Computed values

1. orthorhombic CaCu5AlGa intermetallic [Cmcm]: DFT (r2SCAN) volume 15 Å³ per atom